First-principles data

DFT (PBE) predicts that an ultrathin sheet of SnTe4Zr has a work function of 5.28 eV.
PET-OMat-S (machine-learned potential) predicts that La3Tl (Pm-3m) has a lowest optical phonon at the zone centre (negative if imaginary) of 31.24 cm⁻¹.
DFT (PBEsol) gives chalcopyrite AgGaTe2 (remark: doubtful: the gap is so narrow that the bands may be inverted) a hole mass (harmonic mean over directions) of 0.074 m_e.
DFT-LDA predicts that Li4CoCuIn2 (R3m) has a density of states within about 0.2 eV of the Fermi level of 0.519 states/eV per atom and a largest spin moment on one atom of 0.000 μB.
PBE+D3(BJ) predicts that Br2CdI2Mg (Pmm2) has a lattice constant a of 4.222 Å, a lattice constant b of 4.228 Å, a lattice constant c of 12.02 Å, a density of 4.260 g/cm³, a mean distance to the nearest neighbour of 2.647 Å and a shortest distance from Cd to its first shell of neighbours of 2.641 Å.
RPBE predicts that monoclinic C2Ca-II has a lowest optical phonon at the zone centre (negative if imaginary) of 99.02 cm⁻¹.
DFT-LDA predicts that HfOS (P213) (remark: without LO-TO splitting) has a top optical phonon of 624 cm-1.
DFT (PBEsol) predicts that Br4Cl2LaSc (Pm) (uniaxially strained by +1.5% along [001]) (remark: doubtful: it relaxed to a cell whose proportions differ from the given one's by over 8%) has a volume of 29.4 Å³/atom.
DFT (PBEsol) gives B20 NiSi (P213) a lattice constant a of 4.469 Å, a density of 6.457 g/cm³, a mean distance to the nearest neighbour of 2.342 Å, a shortest distance from Ni to its first shell of neighbours of 2.342 Å and a longest distance from Ni to its first shell of neighbours of 2.421 Å. Experimentally, NiSi (Pnma) has a density of 5.92 g/cm³.
r2SCAN meta-GGA gives C2N2NbW3 (Pmm2) (-1% equibiaxial strain in (001)) a lattice constant a of 2.898 Å, a lattice constant b of 5.630 Å, a lattice constant c of 5.082 Å, a density of 13.95 g/cm³, a mean distance to the nearest neighbour of 2.172 Å and a shortest distance from C to its first shell of neighbours of 2.146 Å.
LAK gives GeNi2 (P63/mmc) (at the lattice parameters of Pt2Ge) a density of states within about 0.2 eV of the Fermi level of 0.640 states/eV per atom, a spin polarisation near the Fermi level of -28.83 % and a largest spin moment on one atom of 0.701 μB.
DFT-LDA predicts that GaInNSb (P3m1) (remark: without LO-TO splitting) has a top optical phonon of 691 cm-1.